Simulation summary

Task: estimate the DFT-LDA result for In4Ge2TeS (I-4).
Answer: energy of mixing from In2GeTe and In2GeS in the I-42d structure 14.93 meV/atom and highest zone-centre vibration of the computed cell 245.5 cm⁻¹